Calculated properties

Ti<sub>2</sub>AlC (P6<sub>3</sub>/mmc), helium trapped by the aluminum vacancy, He coordinated by 3 Ti
functional: r2SCAN
remark: not checked against measurements
binding energy of interstitial helium to the vacancy excluding ZPE (positive for attraction): 1.81 eV
E<sub>bind</sub>(He_i–vacancy) incl. ZPE (attraction positive): 1.82 eV

OsAl (Pm-3m), helium trapped by the aluminum vacancy, He coordination: 7 Al + 7 Os, one Os atom shifted from Os site to Al site
functional: PBEsol on rescaled r2SCAN geometries
remark: not checked against measurements; the lone vacancy reconstructs, with one Os atom moved from its own site to a site of Al
binding energy of interstitial helium to the vacancy excluding ZPE (positive for attraction): 3.24 eV
zero-point-corrected vacancy binding energy E<sub>bind</sub> of interstitial He (ZPE from r2SCAN, positive when binding is favorable): 3.25 eV